Calculated properties

## elementary step (CH₃)₃CNH₂* → CH₃C(CH₂)(CH₃)NH₂* + H* on the Ir(111) surface precovered by 2.5 Me-amd nm⁻², 1.61 nm² cell, Me-amd: N,N'-dimethylacetamidinate
rev-vdW-DF2 results
remark: this method missed its lab check on clean surfaces' barriers; any barrier to entering the layer is left out
energy of the transition state relative to the gas-phase reactant: -0.23 eV

## HCOOH* → HCO* + OH* on molybdenum(321) with a preadsorbed acac layer of 1.8 acac per nm², 1.67 nm² cell, acac: acetylacetonate
RPBE//rev-vdW-DF2 results
remark: the layer has a lower arrangement that the search missed; any barrier to entering the layer is left out
energy of the transition state relative to the gas-phase reactant: -0.35 eV